The ligand transfer F* + AlCl(CH3)2 → Cl* + AlF(CH3)2, which hands Cl to a top Al atom (originally bonded to 3 O and 3 F; already with 1 Cl in place of as many F) on fluorinated α-Al2O3(0001), with 15.3 F per nm² (1.37 nm² cell) was studied in r²SCAN+rVV10 (remark: this method missed its lab check on barriers; a lower path may exist; a surface atom is also pulled from its site; the product has a lower form), where its overall barrier (largest rise from any state to a later one, desorption included) equals 2.58 eV. Mg_Al-Hᵢ in wurtzite aluminium nitride (ground-state configuration in each charge state) was studied in DFT (r2SCAN) (remark: not checked against measurements), where its relaxation volume (charge 0) equals 6.8 Å³, its slope of the formation energy with tensile biaxial strain in the (001) plane (charge 0) equals -132 meV/%, its slope of the formation energy with tensile strain under uniaxial stress along [100] (charge 0, minimum over orientations) equals -70 meV/% and its slope of the formation energy with tensile strain under uniaxial stress along [100] (charge 0, maximum over orientations) equals -36 meV/%. Within r²SCAN+rVV10, an unsupported slab model of β-Ga₂O₃(001) built from 5 cation layers of the C2/m crystal (indexed with a = 12.2 Å, b = 3.0 Å, c = 5.8 Å, no adsorbates) (remark: not checked against measurements) is found to have a surface stress along the cell's 3.04 Å edge (positive if tensile) of -4.36 N/m, a surface stress perpendicular to the cell's 3.04 Å edge (positive if tensile) of 3.21 N/m and a magnitude of the shear surface stress along the cell's 3.04 Å edge of 0.01 N/m. Within a collision-limit estimate on ωB97M-V//PBE0-D3(BJ), the gas-phase reaction SbI2 → SbI + I (remark: not checked against measurements) is found to have a log10 of an upper bound on the high-pressure rate constant in s⁻¹ (200 °C) of -5.4, a log10 of an upper bound on the high-pressure rate constant in s⁻¹ (300 °C) of -1.8 and a log10 of an upper bound on the high-pressure rate constant in s⁻¹ (400 °C) of 0.8. The reaction N-H* + MoO2(acac)2 → N-MoO2(acac)* + Hacac (MoO2(acac)2 = bis(acetylacetonato)dioxomolybdenum) at a full inhibitor layer of acetylacetone (enol) (bound by Hacac + NH2* → C5H7O2* + NH3; 3.4 per nm²) on amorphous Si₃N₄ surface with 4.3 NH₂ nm⁻² and 4.3 NH nm⁻² (1.16 nm² surface unit cell, gas-phase pressure of 10 Pa) was studied in transition-state theory on HSE06-D3(BJ)//r²SCAN+rVV10 (remark: not checked against measurements; crowded by its periodic images; from a constrained structure, not a true saddle; its edge-sharing tetrahedra may be unusually reactive; one patch of a glass that a learned potential made; the slab has a lower form; with estimated vibrations), where its Arrhenius activation energy of the reaction from the adsorbed state (250 °C) equals 4.88 eV and its log10 of the rate constant of the reaction from the adsorbed state in s⁻¹ (250 °C) equals -35.4. The band of the bend of CH bonded to two C and Hf (the 2nd highest in wavenumber of 6 such; one mode per cell) at the reacting site after the step O-Hf(C5H5)(NMe2)2* → O-HfH(C5H5)(NMe2)* + MeN=CH2 (earlier: HfCp(NMe2)3 binds at O-H and loses NMe2 as HNMe2) on SiO₂(101) (α-cristobalite, 4.9 single silanols/nm²) (computational cell 1.6 nm² in area) was studied in DFT (PBEsol) (remark: not checked against measurements; the product may have lower forms), where its infrared intensity (per cell, field normal to the surface) equals 0.4 km/mol. Interstitial B (Bᵢ) diffusion in monoclinic zirconium(IV) oxide (path: the lowest for long-range travel along one line, charge +3) was studied in DFT (r2SCAN) (remark: not checked against measurements), where its migration barrier equals 0.58 eV. Within r²SCAN+rVV10, Zr-doped rutile TiO₂ (1 Zr replacing Ti in 8 formula units) (C2/m film in (110) orientation, epitaxial strain η = 0%, ideal rutile axes labeled so that a ≤ b) (remark: this method missed its lab check; for one orientation of the dopants; r2SCAN+rVV10 missed a lab check of how strain shifts anatase's soft mode; undoped rutile TiO2 comes out much too soft) is found to have a soft-mode frequency along a of 54 cm-1, a soft-mode frequency along b of 54 cm-1, a soft-mode frequency along c of 79 cm-1, a soft-mode share of the ionic permittivity along a of 0.27, a soft-mode share of the ionic permittivity along b of 0.27 and a soft-mode share of the ionic permittivity along c of 0.58.